Simulation summary

PBEsol run on Hf4TiCN4 in Cm finished: density of states within about 0.4 eV of the Fermi level = 0.285 states/eV per atom
PBE run on WMoSi4 in Cmmm finished: density of states within about 0.4 eV of the Fermi level = 0.120 states/eV per atom
PBEsol run on A15 Nb3Sn in Pm-3n, Pb substituting for Sn, 1 in 8 (remark: doubtful) finished: density of states within about 0.4 eV of the Fermi level = 1.049 states/eV per atom
MS2 run on Mo3Ru5 in Pmm2, under +3% of biaxial strain in the (001) plane ({10-10} on the underlying hexagonal axes) finished: density of states within about 0.4 eV of the Fermi level = 1.025 states/eV per atom
r²SCAN run on zirconium niobium nitride (Zr₃NbN₄) in I4/mmm, oxygen substitutional on nitrogen (site 3 of 4), 6.25% O-doped finished: density of states within about 0.4 eV of the Fermi level = 0.375 states/eV per atom
PBE run on AsNa₂PRe₂ in P4mm, sulfur substitutional on phosphorus, +3% biaxial strain in the (001) plane, 1/4 doping finished: density of states within about 0.4 eV of the Fermi level = 0.537 states/eV per atom
PBE run on GeLaPt₂Si in P4/nmm, iridium substitutional on platinum (4-fold site), 12.5% Ir-doped finished: density of states within about 0.4 eV of the Fermi level = 0.519 states/eV per atom
PBE run on tantalum tungsten telluride (TaWTe₄) in P6̄m2, neutral tungsten vacancy, 24-atom supercell finished: density of states within about 0.4 eV of the Fermi level = 0.676 states/eV per atom